{"formula": "MgZr₃N₄", "sg": "I4/mmm", "xc": "r2SCAN+rVV10", "net magnetic moment μ [μB/atom]": 0.00}
{"formula": "Er₅Rh₂O₁₂", "sg": "C2/m", "xc": "r²SCAN", "remark": "4f moments left out; the magnetic order is undecided", "net magnetic moment μ [μB/atom]": 0.16}
{"formula": "Pb₁₅AuTe₂₄", "sg": "P1", "xc": "r2SCAN+rVV10", "net magnetic moment μ [μB/atom]": 0.00}
{"formula": "MnCoAs", "sg": "Pnma", "xc": "r²SCAN", "net magnetic moment μ [μB/atom]": 1.03}